Task: estimate the r²SCAN, of the electrons alone, at long wavelengths result for AlTa₃O₉ in P6̄c2, #188.
Answer: refraction index 1.629 and linear birefringence 0.042